reaction AlH3(N(CH3)3)* → AlH2(N(CH3)3)* + H* on Ir(111) precovered with 3.1 acac per nm², 1.61 nm² cell, acac: acetylacetonate
functional: optB88-vdW//rev-vdW-DF2
remark: the same calculation in rev-vdW-DF2 missed its lab check on clean surfaces' barriers; a bond is so stretched that an adsorbate may be little more than its pieces; the layer rearranges into a higher form than its reference, and a lower one may exist; an adsorbed state may be short-lived; it may split as it lands; the layer has a lower arrangement that the search missed; the search may have missed a lower arrangement of the layer
activation energy from the adsorbed reactant: 0.29 eV